Q: What does DFT (PBE) give for barium yttrium tantalate(110) surface in Fm-3m (12.0 Å thick film)?
A: The E_surf is 1.23 J/m².

Task: estimate the DFT (PBEsol) result for RbFe2As2(101) surface in I4/mmm (10.7 Å thick film).
Answer: E_surf 0.98 J/m²

Q: What does DFT (PBE) give for cesium monoxide(11-20) surface in R-3m (4.2 Å thick film)?
A: The E_surf is 0.08 J/m².

Q: What does DFT (PBEsol) give for AuGaO3(010) surface in Cc (12.5 Å thick film)?
A: The E_surf is 0.64 J/m².

Task: estimate the DFT (PBEsol) result for PdNiSi2(010) surface in Pmn21 (10.7 Å thick film).
Answer: E_surf 1.93 J/m²

Task: estimate the PET-OMat-S (machine-learned potential) result for the (10-10) surface of HfNi2Sb in P63/mmc (7.3 Å film).
Answer: E_surf 1.85 J/m²

Q: What does DFT (PBE) give for the (11-20) surface of InGa4Sb5 in R3m (6.7 Å film)?
A: The E_surf is 0.43 J/m².

Q: What does DFT (PBE) give for W2MoN3(10-10) surface in P-62m (12.9 Å thick film)?
A: The E_surf is 1.94 J/m².

In the lab, Al (fcc, Fm-3m) shows a mean surface energy of 1.169 J/m² (polycrystal, ultrasonic measurement).
Q: What does MACE-MPA-0 (machine-learned potential) give for the (0001) surface of dhcp Al in P63/mmc (16.4 Å film)?
A: The E_surf is 0.75 J/m².

Task: estimate the TPSS result for vacancy-ordered double perovskite cesium zirconium iodide(111) surface (13.3 Å thick film) (remark: doubtful: it includes the strain energy of another functional's geometry).
Answer: E_surf 0.02 J/m²

Q: What does PET-OMat-S (machine-learned potential) give for zincblende gallium antimonide(110) surface in F-43m (4.4 Å thick film)?
A: The E_surf is 0.38 J/m².

Q: What does PET-OMat-S (machine-learned potential) give for dicalcium nitride(11-20) surface in R-3m (5.3 Å thick film)?
A: The E_surf is 0.74 J/m².

Task: estimate the RPBE result for the (11-20) surface of HgZnTe2 in R3m (6.7 Å film).
Answer: E_surf 0.18 J/m²

Q: What does DFT (PBE) give for copper gallium telluride(11-20) surface in R-3m (4.0 Å thick film)?
A: The E_surf is 0.06 J/m².

Task: estimate the PET-OMAD-S (machine-learned potential) result for W3Ge2Si4(010) surface in Fmm2 (6.9 Å thick film).
Answer: E_surf 1.92 J/m²

Task: estimate the DFT (PBEsol) result for Zr2PdZn(110) surface in P4/mmm (7.1 Å thick film).
Answer: E_surf 1.80 J/m²

Measurements on NbC (Fm-3m) find a mean surface energy of 2.35 J/m².
Task: estimate the MEAM (force field) result for rocksalt niobium(IV) carbide(110) surface (12.6 Å thick film).
Answer: E_surf 2.65 J/m²

Task: estimate the PET-OMat-S (machine-learned potential) result for CoAg(10-10) surface in P63/mmc (6.9 Å thick film) (remark: doubtful).
Answer: E_surf 0.77 J/m²

Q: What does PET-OMat-S (machine-learned potential) give for CoAlO3(0001) surface in R-3 (17.1 Å thick film)?
A: The E_surf is 1.51 J/m².

Q: What does DFT (PBE) give for the (001) surface of rock-salt CaSe in Fm-3m (14.7 Å film) (remark: doubtful: it includes the strain energy of another functional's geometry)?
A: The E_surf is 0.37 J/m².

Q: What does DFT (PBE) give for CoPtSi4(11-20) surface in R-3m (3.9 Å thick film) (remark: doubtful: it includes the strain energy of another functional's geometry)?
A: The E_surf is 1.34 J/m².

Q: What does SevenNet-l3i5+D3(BJ) (machine-learned potential) give for corundum-type indium sesquioxide(10-11) surface (9.1 Å thick film)?
A: The E_surf is 1.66 J/m².

Task: estimate the PET-OMAD-S+D3(BJ) (machine-learned potential) result for ordered Sc0.5In0.5N(110) surface in P4/mmm (11.3 Å thick film).
Answer: E_surf 1.61 J/m²

Q: What does MACE-MPA-0 (machine-learned potential) give for the (10-11) surface of Fe2Ni in P-3m1 (9.9 Å film)?
A: The E_surf is 2.41 J/m².